Simulation summary

When ordered Ga₀.₂₅Al₀.₇₅P (P3m1) is calculated with r²SCAN, the total magnetic moment per atom is 0.00 μ_B/atom.
We ran r²SCAN with independent particles and HSE06's gap, where absorption reaches 1 per μm on Li8Ca5MgSi4N12 (P2/m) (gap: HSE06, wavelength: 589, thickness: 500) (remark: by direct transitions alone, 0.36 eV above the indirect gap) and found that its threshold energy hν for an absorption coefficient of 1 per micron is 4.44 eV.
We ran r²SCAN+rVV10 on In4SbP3 (I-42m) and found that its total magnetic moment per atom is 0.00 μ_B/atom.
We ran r²SCAN+rVV10 on the Ag13 Cu10 I21 Te3 (100) surface (Pmm2) and found that its surface energy γ is 0.19 J m⁻².
When lead(IV) sulfide (Pa3̄) is calculated with rev-vdW-DF2, the enthalpy of formation is -0.34 eV/atom.
We ran r²SCAN on the chalcopyrite CaGeN₂ (110) surface and found that its ionisation energy is 4.59 eV.
We ran r²SCAN on bismuth(III) arsenate (I4₁/amd) and found that its r2SCAN high-frequency relative permittivity is 4.41.
When Co1 Ge2 Ni1 (Pmn2₁) is calculated with r²SCAN, the shear modulus μ is 79 GPa and the tensile modulus is 202 GPa.